Relaxed structures from a DFT study of interstitial H near the interface of pseudomorphic Ge on Si(001)

They can include metastable forms and reference structures, such as a clean host or a free molecule. Learned potentials proposed many of the starting structures, and made any amorphous part.

A periodic cell (Ge120HSi120, charge -1), relaxed in r2SCAN:
241
Lattice="12.174 0 0 0 12.174 0 0 0 33.8162" pbc="T T T"
Ge 7.913 0.607 0.716
Ge 11.563 1.825 0.716
Ge 3.042 3.042 0.716
Ge 6.695 4.26 0.716
Ge 10.349 5.477 0.717
Ge 1.826 6.695 0.716
Ge 5.479 7.913 0.717
Ge 9.131 9.129 0.715
Ge 0.608 10.346 0.715
Ge 4.26 11.563 0.716
Ge -0.001 -0.001 2.179
Ge 3.652 1.216 2.18
Ge 7.304 2.434 2.18
Ge 10.956 3.651 2.18
Ge 2.434 4.869 2.18
Ge 6.087 6.086 2.18
Ge 9.739 7.304 2.179
Ge 1.217 8.521 2.179
Ge 4.869 9.738 2.18
Ge 8.522 10.956 2.179
Ge 1.825 0.608 3.636
Ge 5.478 1.826 3.636
Ge 9.13 3.043 3.637
Ge 0.608 4.26 3.637
Ge 4.26 5.478 3.636
Ge 7.913 6.696 3.637
Ge 11.565 7.913 3.637
Ge 3.043 9.13 3.637
Ge 6.696 10.348 3.637
Ge 10.347 11.565 3.636
Ge 6.087 0 5.097
Ge 9.739 1.218 5.097
Ge 1.217 2.434 5.097
Ge 4.87 3.652 5.096
Ge 8.521 4.87 5.097
Ge 0 6.087 5.096
Ge 3.652 7.304 5.097
Ge 7.304 8.522 5.097
Ge 10.956 9.739 5.097
Ge 2.434 10.956 5.097
Ge 7.913 0.61 6.556
Ge 11.565 1.827 6.556
Ge 3.043 3.044 6.555
Ge 6.695 4.262 6.556
Ge 10.347 5.479 6.555
Ge 1.825 6.696 6.555
Ge 5.478 7.914 6.555
Ge 9.13 9.132 6.556
Ge 0.608 10.349 6.556
Ge 4.261 11.566 6.555
Ge -0.001 0.001 8.016
Ge 3.652 1.218 8.016
Ge 7.304 2.436 8.016
Ge 10.956 3.653 8.015
Ge 2.434 4.87 8.015
Ge 6.087 6.088 8.016
Ge 9.739 7.306 8.015
Ge 1.217 8.523 8.016
Ge 4.87 9.741 8.015
Ge 8.522 10.958 8.016
Ge 1.825 0.611 9.475
Ge 5.478 1.827 9.475
Ge 9.13 3.045 9.475
Ge 0.608 4.263 9.473
Ge 4.26 5.48 9.474
Ge 7.913 6.697 9.474
Ge 11.565 7.916 9.475
Ge 3.043 9.133 9.473
Ge 6.695 10.349 9.475
Ge 10.348 11.568 9.476
Ge 6.087 0.002 10.935
Ge 9.739 1.22 10.937
Ge 1.215 2.438 10.934
Ge 4.868 3.654 10.934
Ge 8.521 4.872 10.935
Ge 0 6.09 10.934
Ge 3.653 7.308 10.933
Ge 7.306 8.524 10.935
Ge 10.957 9.742 10.936
Ge 2.434 10.958 10.935
Ge 7.912 0.611 12.395
Ge 11.565 1.83 12.396
Ge 3.04 3.048 12.392
Ge 6.694 4.263 12.392
Ge 10.348 5.481 12.393
Ge 1.826 6.702 12.391
Ge 5.479 7.915 12.393
Ge 9.131 9.133 12.396
Ge 0.609 10.352 12.395
Ge 4.26 11.567 12.393
Ge 3.646 1.22 13.85
Ge 12.173 0.004 13.855
Ge 7.303 2.438 13.854
Ge 10.956 3.657 13.855
Ge 2.433 4.877 13.851
Ge 6.086 6.088 13.853
Ge 9.74 7.307 13.854
Ge 1.217 8.526 13.854
Ge 4.872 9.741 13.853
Ge 8.522 10.96 13.856
Ge 1.825 0.612 15.313
Ge 5.471 1.831 15.304
Ge 9.129 3.05 15.312
Ge 0.608 4.275 15.31
Ge 4.257 5.485 15.311
Ge 7.913 6.694 15.308
Ge 11.565 7.918 15.312
Ge 3.047 9.132 15.309
Ge 6.696 10.35 15.312
Ge 10.348 11.569 15.314
Ge 6.079 0.008 16.766
Ge 9.739 1.224 16.775
Ge 1.217 2.448 16.767
Ge 4.865 3.656 16.771
Ge 8.527 4.876 16.78
Ge 12.172 6.096 16.782
Ge 3.645 7.308 16.779
Ge 7.308 8.519 16.771
Ge 10.956 9.743 16.777
Ge 2.434 10.955 16.773
Si 7.903 0.616 18.168
Si 11.569 1.844 18.172
Si 3.04 3.051 18.178
Si 6.693 4.262 18.172
Si 10.345 5.5 18.192
Si 1.817 6.716 18.191
Si 5.48 7.914 18.172
Si 9.131 9.121 18.177
Si 0.614 10.341 18.178
Si 4.259 11.567 18.176
Si 0.005 0.009 19.505
Si 3.648 1.22 19.532
Si 7.306 2.442 19.53
Si 10.953 3.665 19.534
Si 2.427 4.878 19.533
Si 6.087 6.087 19.528
Si 4.872 9.739 19.53
Si 8.514 10.959 19.505
Si 9.77 7.327 19.563
Si 1.178 8.521 19.563
Si 10.336 11.604 20.83
Si 1.822 0.607 20.894
Si 5.479 1.828 20.889
Si 9.128 3.053 20.898
Si 0.601 4.279 20.901
Si 4.259 5.481 20.891
Si 7.916 6.702 20.881
Si 3.039 9.126 20.88
Si 6.699 10.351 20.892
Si 11.523 8.037 20.983
Si 9.746 1.213 22.24
Si 1.215 2.442 22.249
Si 8.518 4.881 22.247
Si 12.154 6.127 22.23
Si 7.283 8.507 22.247
Si 2.461 10.951 22.247
Si 6.096 0.007 22.253
Si 4.869 3.653 22.25
Si 3.638 7.303 22.252
Si 10.87 9.995 22.444
H 10.434 11.304 23.425
Si 7.927 0.602 23.604
Si 11.57 1.812 23.603
Si 3.045 3.035 23.609
Si 6.697 4.261 23.609
Si 10.353 5.47 23.604
Si 1.813 6.681 23.604
Si 5.462 7.91 23.61
Si 9.077 9.084 23.638
Si 0.678 10.34 23.638
Si 4.274 11.567 23.61
Si 3.653 1.213 24.975
Si 7.306 2.427 24.963
Si 10.962 3.641 24.959
Si 2.433 4.862 24.966
Si 6.083 6.085 24.97
Si 9.728 7.276 24.976
Si 1.237 8.503 24.977
Si 4.87 9.739 24.976
Si 8.527 10.946 24.962
Si 0.004 12.16 24.961
Si 1.82 0.613 26.332
Si 5.481 1.824 26.328
Si 9.134 3.036 26.324
Si 0.607 4.256 26.328
Si 4.257 5.476 26.329
Si 7.907 6.684 26.341
Si 11.562 7.912 26.323
Si 3.049 9.125 26.34
Si 6.698 10.355 26.332
Si 10.351 11.556 26.319
Si 9.741 1.206 27.685
Si 1.222 2.436 27.695
Si 4.869 3.649 27.69
Si 8.519 4.857 27.694
Si 12.173 6.087 27.685
Si 3.658 7.301 27.698
Si 7.301 8.522 27.689
Si 10.955 9.738 27.69
Si 2.435 10.959 27.69
Si 6.079 12.171 27.695
Si 7.912 0.606 29.047
Si 11.564 1.824 29.047
Si 10.348 5.474 29.047
Si 1.825 6.693 29.049
Si 9.13 9.126 29.048
Si 0.609 10.345 29.048
Si 3.044 3.045 29.055
Si 6.694 4.253 29.054
Si 5.483 7.908 29.056
Si 4.256 11.564 29.055
Si 3.648 1.216 30.415
Si 7.302 2.428 30.413
Si 10.956 3.649 30.41
Si 2.435 4.871 30.414
Si 6.089 6.082 30.415
Si 9.738 7.301 30.409
Si 1.218 8.52 30.41
Si 4.87 9.737 30.413
Si 8.521 10.953 30.408
Si 12.173 12.172 30.408
Si 1.822 0.608 31.774
Si 5.476 1.822 31.775
Si 9.13 3.041 31.772
Si 0.608 4.259 31.773
Si 4.261 5.478 31.775
Si 7.915 6.692 31.774
Si 11.565 7.911 31.77
Si 3.044 9.128 31.773
Si 6.696 10.346 31.773
Si 10.347 11.563 31.77
Si 9.739 1.215 33.127
Si 1.215 2.433 33.13
Si 4.868 3.65 33.13
Si 8.523 4.867 33.13
Si 0 6.086 33.128
Si 3.653 7.304 33.13
Si 7.305 8.52 33.128
Si 10.956 9.737 33.126
Si 2.434 10.955 33.128
Si 6.086 12.171 33.13

A periodic cell (Ge120HSi120, charge -1), relaxed in r2SCAN:
241
Lattice="12.174 0 0 0 12.174 0 0 0 33.8162" pbc="T T T"
Ge 7.914 0.61 0.717
Ge 11.566 1.827 0.715
Ge 3.044 3.045 0.715
Ge 6.696 4.262 0.716
Ge 10.349 5.479 0.716
Ge 1.827 6.697 0.716
Ge 5.479 7.915 0.716
Ge 9.131 9.132 0.716
Ge 0.61 10.35 0.715
Ge 4.262 11.567 0.716
Ge 0 0.001 2.179
Ge 3.652 1.219 2.18
Ge 7.305 2.436 2.18
Ge 10.957 3.653 2.179
Ge 2.435 4.87 2.179
Ge 6.087 6.088 2.179
Ge 9.739 7.306 2.179
Ge 1.217 8.523 2.18
Ge 4.869 9.741 2.179
Ge 8.521 10.957 2.18
Ge 1.826 0.61 3.636
Ge 5.478 1.827 3.636
Ge 9.131 3.045 3.636
Ge 0.609 4.262 3.636
Ge 4.261 5.479 3.636
Ge 7.913 6.697 3.636
Ge 11.565 7.914 3.636
Ge 3.043 9.132 3.636
Ge 6.695 10.349 3.636
Ge 10.348 11.566 3.636
Ge 6.086 0.001 5.096
Ge 9.738 1.218 5.096
Ge 1.216 2.436 5.097
Ge 4.869 3.653 5.097
Ge 8.521 4.871 5.096
Ge 12.173 6.088 5.096
Ge 3.651 7.305 5.096
Ge 7.303 8.523 5.097
Ge 10.955 9.74 5.097
Ge 2.433 10.957 5.097
Ge 7.912 0.609 6.554
Ge 11.564 1.827 6.556
Ge 3.042 3.044 6.555
Ge 6.695 4.262 6.555
Ge 10.347 5.479 6.555
Ge 1.824 6.697 6.555
Ge 5.477 7.914 6.555
Ge 9.129 9.131 6.556
Ge 0.607 10.349 6.556
Ge 4.259 11.566 6.555
Ge 12.171 0.001 8.017
Ge 3.649 1.218 8.015
Ge 7.302 2.434 8.014
Ge 10.954 3.652 8.016
Ge 2.432 4.87 8.014
Ge 6.085 6.088 8.015
Ge 9.738 7.305 8.015
Ge 1.216 8.523 8.016
Ge 4.867 9.74 8.015
Ge 8.52 10.957 8.016
Ge 1.823 0.609 9.475
Ge 5.476 1.827 9.473
Ge 9.127 3.042 9.473
Ge 0.606 4.261 9.474
Ge 4.257 5.48 9.473
Ge 7.912 6.695 9.474
Ge 11.563 7.914 9.475
Ge 3.041 9.133 9.475
Ge 6.693 10.348 9.474
Ge 10.345 11.566 9.476
Ge 6.083 0.001 10.934
Ge 9.735 1.218 10.937
Ge 1.213 2.435 10.936
Ge 4.863 3.653 10.932
Ge 8.517 4.866 10.933
Ge 12.172 6.087 10.934
Ge 3.651 7.307 10.934
Ge 7.303 8.522 10.933
Ge 10.954 9.739 10.936
Ge 2.431 10.958 10.937
Ge 7.907 0.609 12.395
Ge 11.562 1.825 12.395
Ge 3.039 3.044 12.394
Ge 6.687 4.261 12.391
Ge 10.344 5.473 12.389
Ge 1.824 6.699 12.392
Ge 5.478 7.912 12.393
Ge 9.127 9.131 12.394
Ge 0.604 10.349 12.396
Ge 4.258 11.568 12.394
Ge 9.732 7.298 13.846
Ge 4.871 9.74 13.849
Ge 12.17 0.001 13.857
Ge 3.647 1.219 13.856
Ge 7.289 2.435 13.852
Ge 10.953 3.651 13.856
Ge 2.433 4.874 13.851
Ge 6.08 6.084 13.854
Ge 1.214 8.523 13.855
Ge 8.516 10.957 13.856
Ge 1.822 0.609 15.315
Ge 5.469 1.825 15.318
Ge 9.117 3.045 15.302
Ge 0.61 4.261 15.309
Ge 4.257 5.471 15.315
Ge 7.909 6.693 15.307
Ge 11.556 7.906 15.303
Ge 3.046 9.135 15.306
Ge 6.688 10.355 15.315
Ge 10.341 11.566 15.313
Ge 9.719 1.223 16.768
Ge 1.226 2.443 16.775
Ge 4.85 3.645 16.788
Ge 8.515 4.868 16.774
Ge 12.172 6.086 16.773
Ge 3.65 7.307 16.767
Ge 7.302 8.52 16.767
Ge 10.948 9.729 16.764
Ge 2.446 10.958 16.774
Ge 6.064 12.172 16.787
Si 11.556 1.833 18.149
Si 0.606 10.341 18.149
Si 7.898 0.607 18.179
Si 3.046 3.004 18.212
Si 6.688 4.255 18.177
Si 10.345 5.476 18.176
Si 1.827 6.699 18.174
Si 5.477 7.915 18.171
Si 9.121 9.134 18.175
Si 4.237 11.599 18.211
Si 7.284 2.429 19.54
Si 10.958 3.649 19.532
Si 2.439 4.868 19.519
Si 6.084 6.087 19.529
Si 9.737 7.307 19.527
Si 1.214 8.526 19.53
Si 4.864 9.742 19.519
Si 8.511 10.957 19.537
Si 12.133 12.162 19.467
Si 3.524 1.175 19.626
Si 5.436 1.806 20.87
Si 9.122 3.044 20.888
Si 0.613 4.29 20.885
Si 4.262 5.465 20.892
Si 7.912 6.698 20.89
Si 11.558 7.925 20.892
Si 3.058 9.109 20.885
Si 6.683 10.346 20.886
Si 10.351 11.574 20.879
Si 1.56 0.521 21.089
H 0.257 0.089 22.071
Si 6.094 0.007 22.243
Si 9.754 1.226 22.243
Si 4.883 3.64 22.244
Si 8.528 4.874 22.249
Si 12.172 6.103 22.249
Si 3.656 7.29 22.25
Si 7.305 8.527 22.249
Si 10.964 9.756 22.243
Si 1.223 2.508 22.277
Si 2.48 10.902 22.277
Si 7.923 0.617 23.597
Si 11.578 1.834 23.601
Si 3.061 3.066 23.616
Si 6.702 4.261 23.606
Si 10.351 5.481 23.613
Si 1.826 6.699 23.615
Si 5.48 7.913 23.61
Si 9.139 9.135 23.602
Si 0.619 10.354 23.602
Si 4.288 11.557 23.615
Si 0.01 0.006 24.959
Si 3.652 1.217 24.963
Si 7.309 2.436 24.968
Si 10.951 3.649 24.972
Si 2.439 4.878 24.98
Si 6.089 6.087 24.97
Si 9.742 7.31 24.968
Si 1.21 8.525 24.973
Si 4.88 9.737 24.98
Si 8.529 10.963 24.963
Si 1.826 0.61 26.329
Si 5.478 1.827 26.324
Si 9.129 3.051 26.334
Si 0.605 4.264 26.33
Si 4.264 5.487 26.337
Si 7.917 6.698 26.328
Si 11.568 7.908 26.335
Si 3.043 9.129 26.329
Si 6.708 10.348 26.332
Si 10.359 11.57 26.323
Si 6.09 0.003 27.687
Si 9.741 1.219 27.686
Si 1.22 2.438 27.687
Si 4.871 3.654 27.689
Si 8.519 4.872 27.695
Si 0 6.085 27.696
Si 3.657 7.312 27.696
Si 7.312 8.523 27.693
Si 10.959 9.741 27.686
Si 2.439 10.958 27.687
Si 7.916 0.611 29.048
Si 11.567 1.827 29.047
Si 3.044 3.046 29.049
Si 0.612 10.349 29.047
Si 4.264 11.567 29.048
Si 6.694 4.264 29.053
Si 10.348 5.477 29.054
Si 1.828 6.698 29.052
Si 5.484 7.918 29.054
Si 9.137 9.131 29.052
Si 0.002 0.001 30.408
Si 3.654 1.219 30.409
Si 7.306 2.436 30.41
Si 10.957 3.651 30.412
Si 2.437 4.872 30.411
Si 6.087 6.09 30.414
Si 9.742 7.305 30.413
Si 1.219 8.525 30.411
Si 4.873 9.744 30.413
Si 8.523 10.958 30.41
Si 1.827 0.61 31.77
Si 5.479 1.828 31.771
Si 9.131 3.043 31.773
Si 0.61 4.262 31.772
Si 4.261 5.481 31.774
Si 7.915 6.697 31.774
Si 11.568 7.915 31.774
Si 3.045 9.133 31.772
Si 6.698 10.351 31.774
Si 10.35 11.567 31.771
Si 6.088 0.002 33.129
Si 9.74 1.218 33.129
Si 1.219 2.436 33.127
Si 4.87 3.654 33.128
Si 8.523 4.87 33.129
Si 0.002 6.088 33.129
Si 3.652 7.307 33.129
Si 7.305 8.524 33.129
Si 10.958 9.741 33.128
Si 2.436 10.959 33.128

A periodic cell (Ge120HSi120, net moment 1 μB), relaxed in HSE06:
241
Lattice="12.174 0 0 0 12.174 0 0 0 33.8162" pbc="T T T"
Ge 7.912 0.615 0.702
Ge 11.563 1.832 0.703
Ge 3.042 3.049 0.703
Ge 6.694 4.267 0.703
Ge 10.343 5.485 0.705
Ge 1.823 6.702 0.704
Ge 5.476 7.919 0.704
Ge 9.128 9.137 0.704
Ge 0.607 10.354 0.704
Ge 4.261 11.573 0.705
Ge 12.172 0.005 2.168
Ge 3.651 1.224 2.169
Ge 7.303 2.44 2.167
Ge 10.955 3.657 2.167
Ge 2.433 4.875 2.167
Ge 6.085 6.092 2.168
Ge 9.736 7.31 2.169
Ge 1.215 8.527 2.168
Ge 4.868 9.745 2.168
Ge 8.52 10.962 2.168
Ge 1.826 0.61 3.626
Ge 5.479 1.828 3.627
Ge 9.13 3.045 3.626
Ge 0.609 4.262 3.625
Ge 4.261 5.48 3.626
Ge 7.912 6.698 3.627
Ge 11.564 7.915 3.627
Ge 3.043 9.132 3.626
Ge 6.696 10.35 3.627
Ge 10.348 11.567 3.626
Ge 6.087 0.001 5.088
Ge 9.739 1.218 5.087
Ge 1.217 2.435 5.087
Ge 4.87 3.653 5.087
Ge 8.522 4.87 5.087
Ge 0.001 6.087 5.086
Ge 3.652 7.305 5.087
Ge 7.304 8.523 5.088
Ge 10.956 9.74 5.088
Ge 2.434 10.957 5.087
Ge 7.915 0.605 6.547
Ge 11.567 1.823 6.547
Ge 3.045 3.04 6.547
Ge 6.697 4.258 6.547
Ge 10.351 5.475 6.546
Ge 1.827 6.693 6.547
Ge 5.479 7.91 6.548
Ge 9.132 9.128 6.548
Ge 0.61 10.345 6.548
Ge 4.261 11.561 6.547
Ge 3.652 1.212 8.007
Ge 7.306 2.431 8.008
Ge 10.959 3.648 8.009
Ge 2.437 4.866 8.008
Ge 6.089 6.083 8.008
Ge 9.744 7.3 8.007
Ge 1.219 8.518 8.009
Ge 4.871 9.736 8.009
Ge 8.523 10.953 8.01
Ge 0.001 12.17 8.01
Ge 1.828 0.602 9.47
Ge 5.479 1.816 9.466
Ge 9.134 3.035 9.469
Ge 0.612 4.253 9.468
Ge 4.264 5.471 9.468
Ge 7.919 6.686 9.466
Ge 11.569 7.906 9.47
Ge 3.046 9.124 9.47
Ge 6.698 10.341 9.47
Ge 10.351 11.558 9.471
Ge 9.742 1.21 10.932
Ge 1.22 2.428 10.932
Ge 4.869 3.64 10.925
Ge 8.525 4.859 10.93
Ge 0.004 6.078 10.93
Ge 3.657 7.296 10.93
Ge 7.313 8.511 10.925
Ge 10.96 9.732 10.933
Ge 2.438 10.949 10.931
Ge 6.09 12.167 10.931
Ge 7.917 0.597 12.392
Ge 11.569 1.816 12.393
Ge 3.048 3.034 12.393
Ge 6.697 4.241 12.383
Ge 10.353 5.465 12.389
Ge 1.831 6.683 12.39
Ge 5.49 7.898 12.383
Ge 9.135 9.118 12.392
Ge 0.614 10.338 12.392
Ge 4.264 11.556 12.391
Ge 6.085 6.063 13.841
Ge 9.744 7.289 13.85
Ge 4.887 9.725 13.84
Ge 3.657 1.208 13.856
Ge 7.308 2.422 13.854
Ge 10.96 3.642 13.855
Ge 2.438 4.859 13.857
Ge 1.224 8.508 13.85
Ge 8.526 10.944 13.853
Ge 0.007 12.164 13.854
Ge 1.833 0.597 15.315
Ge 5.484 1.814 15.316
Ge 9.134 3.031 15.313
Ge 0.611 4.25 15.316
Ge 4.266 5.464 15.315
Ge 7.912 6.663 15.293
Ge 11.571 7.897 15.308
Ge 3.066 9.107 15.292
Ge 6.702 10.335 15.314
Ge 10.355 11.549 15.308
Ge 9.746 1.202 16.773
Ge 1.221 2.424 16.782
Ge 4.874 3.639 16.783
Ge 8.524 4.854 16.78
Ge 0.002 6.076 16.783
Ge 3.658 7.292 16.778
Ge 7.299 8.482 16.75
Ge 10.963 9.723 16.771
Ge 2.468 10.931 16.75
Ge 6.095 12.163 16.783
Si 9.124 9.083 18.146
Si 0.647 10.312 18.145
Si 7.924 0.606 18.185
Si 11.563 1.814 18.184
Si 3.046 3.034 18.188
Si 6.698 4.254 18.19
Si 10.348 5.462 18.187
Si 1.833 6.682 18.184
Si 5.482 7.905 18.182
Si 4.267 11.556 18.185
Si 3.653 1.209 19.541
Si 7.302 2.427 19.546
Si 10.964 3.639 19.544
Si 2.44 4.859 19.541
Si 6.087 6.085 19.542
Si 9.741 7.29 19.538
Si 1.227 8.507 19.536
Si 4.877 9.733 19.539
Si 8.488 10.895 19.474
Si 0.069 12.142 19.472
Si 10.466 11.219 20.64
Si 1.83 0.594 20.905
Si 5.471 1.836 20.903
Si 9.101 3.131 20.893
Si 0.618 4.24 20.899
Si 4.261 5.48 20.901
Si 7.902 6.729 20.899
Si 11.583 7.86 20.891
Si 3.05 9.122 20.896
Si 6.694 10.36 20.905
H 10.043 0.306 21.577
Si 6.083 0.016 22.256
Si 1.219 2.424 22.256
Si 4.864 3.661 22.264
Si 8.504 4.923 22.27
Si 0.012 6.055 22.261
Si 3.653 7.304 22.26
Si 7.295 8.544 22.262
Si 10.986 9.653 22.267
Si 2.442 10.948 22.258
Si 9.623 1.562 22.518
Si 3.037 3.051 23.62
Si 6.687 4.276 23.624
Si 10.347 5.493 23.622
Si 1.826 6.699 23.618
Si 5.473 7.924 23.619
Si 9.124 9.143 23.616
Si 0.612 10.357 23.614
Si 4.261 11.575 23.618
Si 7.846 0.64 23.687
Si 11.599 1.887 23.685
Si 12.165 0.004 24.978
Si 3.645 1.228 24.979
Si 7.268 2.47 25.019
Si 10.963 3.699 25.018
Si 2.432 4.88 24.981
Si 6.08 6.101 24.981
Si 9.739 7.321 24.977
Si 1.215 8.53 24.974
Si 4.868 9.75 24.976
Si 8.524 10.968 24.98
Si 1.819 0.621 26.334
Si 9.124 3.061 26.345
Si 4.255 5.492 26.339
Si 7.911 6.708 26.333
Si 11.563 7.93 26.335
Si 3.04 9.144 26.333
Si 6.692 10.36 26.334
Si 10.343 11.58 26.341
Si 5.447 1.85 26.363
Si 0.616 4.298 26.364
Si 6.08 0.013 27.694
Si 9.733 1.233 27.698
Si 1.212 2.449 27.695
Si 4.849 3.675 27.712
Si 8.517 4.886 27.7
Si 0.001 6.118 27.711
Si 3.647 7.32 27.693
Si 7.302 8.534 27.692
Si 10.954 9.753 27.694
Si 2.43 10.97 27.692
Si 7.907 0.62 29.05
Si 5.475 7.925 29.048
Si 9.127 9.142 29.049
Si 4.256 11.576 29.049
Si 11.561 1.839 29.051
Si 3.029 3.059 29.062
Si 6.689 4.275 29.054
Si 10.344 5.495 29.054
Si 1.826 6.719 29.062
Si 0.606 10.362 29.051
Si 12.171 0.013 30.407
Si 3.648 1.228 30.408
Si 7.3 2.446 30.406
Si 10.952 3.665 30.407
Si 2.424 4.886 30.415
Si 6.081 6.1 30.409
Si 9.735 7.318 30.41
Si 1.216 8.541 30.415
Si 4.866 9.75 30.407
Si 8.518 10.967 30.406
Si 1.823 0.618 31.765
Si 5.475 1.835 31.764
Si 9.127 3.053 31.763
Si 0.601 4.273 31.769
Si 4.256 5.489 31.766
Si 7.909 6.706 31.765
Si 11.562 7.925 31.766
Si 3.043 9.144 31.769
Si 6.693 10.357 31.763
Si 10.345 11.575 31.763
Si 6.085 0.008 33.115
Si 9.736 1.226 33.115
Si 1.214 2.444 33.116
Si 4.867 3.661 33.116
Si 8.518 4.878 33.115
Si 12.168 6.098 33.119
Si 3.649 7.314 33.118
Si 7.301 8.531 33.117
Si 10.953 9.749 33.117
Si 2.433 10.968 33.119
